Simulation summary

CaCoB (space group P4/nmm) / r2SCAN+rVV10 / density: 3.59 g/cm³ / energy above competing phases: -17 meV/atom / cohesive energy: 4.80 eV/atom / states at Fermi level: 0.18 per eV per atom